DFT results

r²SCAN+rVV10 gives the band of the bend of SiH bonded to three Si (10 modes per cell) at the reacting site before the step Si-H* + SiMe3(NMe2) → Si-SiMe3* + HNMe2 on Si(111), with one H on each top Si atom (1.2 nm² cell) a harmonic wavenumber (intensity-weighted mean) of 625 cm-1 and a harmonic wavenumber with D in place of H of 466 cm-1.
DD-PBE0 on HSE06 geometries predicts that Mg on Zn's site next to Zn on Ga's site in InGaZnO4 (P2/m) (Ga and Zn ordered in rows, charge 0, spin 1/2, about C1 symmetry, nucleus: O with 1 Ga at 1.89 Å, 2 Zn at 1.99 Å and 1 Mg at 2.10 Å, 2.81 Å from the atom with the most spin) has an isotropic ¹⁷O hyperfine coupling a of -4.13 MHz, an axial ¹⁷O hyperfine coupling b (A∥ = a + 2b) of -5.34 MHz, a quadrupole coupling eQVzz/h of ¹⁷O of 4.12 MHz and a net spin on the atom (in its Voronoi cell) of 0.028 electrons.
PBEsol gives monoclinic (P21/c) ZrO2 with Y on 12.5% of the cation sites and compensating vacancies on 3.12% of the O sites, with the dopants filling adjacent cation planes in turn, normal to the polar phase's a axis (Zr28Y4O62 periodic cell, no epitaxial constraint, relaxed lattice) (remark: not checked against measurements; the polar phase is strongly distorted) an energy relative to the polar Pca21 phase of -29.6 meV per formula unit.
PBEsol gives the band of the Ge-H stretch of GeH bonded to three Ge (2 modes per cell) at the reacting site before the step H2S(g) → SH* + H* (at two bonded surface atoms (bare Ge and bare Ge)) on Ge(110) with adsorbed H covering the rest of the surface (1.4 nm² surface cell) a mean length of the stretching bonds of 1.555 Å.
ωB97M-V//ωB97X-D3(BJ) predicts that gaseous Te(SiH3)2 (name: bis(silyl)tellurium) has a Te 5p share of the orbital emptied by vertical ionization of 90 %, a H 1s share of the orbital emptied by vertical ionization of 9 % and a root-mean-square radius of the orbital emptied by vertical ionization of 1.8 Å.
HSE06 on r²SCAN+rVV10 geometries gives antipolar orthorhombic (Pbca) HfO2 doped with 18.8 cat.% Er, charge-compensated by oxygen vacancies on 4.69% of the O sites (fully relaxed Hf26Er6O61 supercell, one special quasi-random structure) (remark: not checked against measurements; the polar phase is strongly distorted; a more distorted form of the stress-free antipolar phase is lower) an energy relative to the polar Pca21 phase of 2.8 meV per formula unit.
rev-vdW-DF2//r²SCAN+rVV10 gives the reaction Hf(NEtMe)4 → Hf(NEtMe)3* + NEtMe* (Hf(NEtMe)4 = tetrakis(ethylmethylamido)hafnium) at a full inhibitor layer of acetylacetone (enol) (bound by Hacac → C5H7O2* + ½ H2; 2.7 per nm²) on clean Cu(111) (surface cell area 1.48 nm²) (remark: not checked against measurements; the inhibitors move aside, over an unknown barrier; the top may be a constrained point on the way into the layer) a transition-state energy (relative to the separated reactants) of 0.10 eV and a shift of the transition-state energy by the inhibitor (inhibited less uninhibited surface, each at its best site) of 0.96 eV.
optB88-vdW//r²SCAN+rVV10 predicts that the reaction SiMe3Cl → C3H8ClSi* + H* (by C-H scission, with the H going to the surface's N; SiMe3Cl = chlorotrimethylsilane) on clean TiN(100) (surface cell area 1.16 nm²) (remark: not checked against measurements; its electronic state is in doubt) has a reaction energy (from the separated reactants to the adsorbed products) of 0.14 eV.